1. β-Sb2Te3 (C2/m): r²SCAN+D3(BJ) density of states within about 0.4 eV of the Fermi level 0.547 states/eV per atom
2. ScAlN₂ (Cm), Ge_{Al} (site 1 of 2), 1 in 9: DFT-LDA (remark: doubtful: it includes the strain energy of another functional's geometry) substitution energy 3.19 eV